Ba3AlSb3 (Cmce) / the study of doping limits (r2SCAN+rVV10, against HSE06's band edges) / n-type Fermi-level limit below E_C -0.18 eV / E_F − E_V at the p-type doping limit -0.07 eV
Zn2CdMgS4 (I-42m, no. 121) / the study of doping limits (r2SCAN, against HSE06's band edges) / n-type Fermi-level limit below E_C -0.08 eV / E_F − E_V at the p-type doping limit 0.08 eV
In2GeS (I-42d) / the study of doping limits (r2SCAN+rVV10, against HSE06's band edges) / n-type Fermi-level limit below E_C -0.64 eV / E_F − E_V at the p-type doping limit 0.41 eV
high-temperature BaGeO3 / the study of doping limits (r2SCAN, against HSE06's band edges) / n-type Fermi-level limit below E_C 0.57 eV / E_F − E_V at the p-type doping limit 1.29 eV
CdAg2GeTe3Se (Cm, no. 8) / the study of doping limits (r2SCAN+rVV10, against HSE06's band edges) / n-type Fermi-level limit below E_C 0.23 eV / E_F − E_V at the p-type doping limit 0.07 eV
Ag3Hg2In3Te8 (P-4) / the study of doping limits (r2SCAN, against HSE06's band edges) / n-type Fermi-level limit below E_C -0.15 eV / E_F − E_V at the p-type doping limit 0.14 eV
Tb3Si2S8I (C2/c, no. 15) / the study of doping limits (r2SCAN, against HSE06's band edges) / n-type Fermi-level limit below E_C 0.99 eV / E_F − E_V at the p-type doping limit 0.80 eV
Ca2ZnAsN (P21/m) / the study of doping limits (r2SCAN+rVV10, against HSE06's band edges) / n-type Fermi-level limit below E_C 0.091 eV / E_F − E_V at the p-type doping limit -0.63 eV